Calculated properties

Al7 As1 P2 Sb4 in R3m by mBEEF → computed direct gap Eg,dir 0.912 eV
Cl1 Sb1 Se1 in C2/m by GW (G0W0@r2SCAN) → computed direct gap Eg,dir 2.248 eV
Cs1 F5 Pb2 in I4/mmm, +1.6% strain applied along the [100] axis by DD-r2SCANH → computed direct gap Eg,dir 6.433 eV
Li2CdI4 in P-42m by r2SCAN+D3(BJ)-ATM → computed direct gap Eg,dir 3.066 eV
In2 N5 P1 Si2 Sr2 in P1 by HSE → computed direct gap Eg,dir 2.599 eV
Al1 Ga3 P4 in R3m, -0.8% strain applied along the [0001] axis by GGA-PBEsol → computed direct gap Eg,dir 1.611 eV
HfZrS4 in C2/m by HSE06+D3(BJ) → computed direct gap Eg,dir 1.857 eV
Bi1 In2 Pt4 Sb1 Ti4 in I-4, under uniaxial strain of +4.5% in the [110] direction, other dimensions fixed by HSE → computed direct gap Eg,dir 1.036 eV